Calculated properties

BaBr2 (P-3m1) was studied in r2SCAN+rVV10, where its computed energy gap equals 4.8 eV.